Computed values

Compound; Case; Method; Remark; Result
a-SiO₂ (4.1 OH/nm²); "reaction C4H11O2Si* + H* → C4H10 + H2O2Si* at a full inhibitor layer of butyltrihydroxysilane (bound by Si(nBu)(OH)3 + H* → SiC4H11O2* + H2O; 2.8 per nm²), 1.45 nm² supercell"; r2SCAN+rVV10; "one patch of a glass that a learned potential made; the slab has a lower form"; "Bader charge on the reacting O atom in the transition state -1.57 e; Bader charge on the reacting H atom in the transition state 0.43 e; Bader charge on the reacting Si atom in the transition state 3.28 e; Bader charge on the reacting C atom in the transition state -0.68 e"
a-Al₂O₃ (7.2 OH/nm²); "reaction O-H* + MoO2Cl2 → O-MoO2Cl* + HCl at a full inhibitor layer of ethanol (bound by EtOH + OH* → C2H5O* + H2O; 5.4 per nm²), less one molecule per cell,, 1.11 nm² supercell"; r2SCAN+rVV10; "one patch of a glass that a learned potential made; the slab has a lower form"; "Bader charge on the reacting O atom in the transition state -1.47 e; Bader charge on the reacting H atom in the transition state 0.49 e; Bader charge on the reacting Mo atom in the transition state 2.62 e; Bader charge on the reacting Cl atom in the transition state -0.58 e"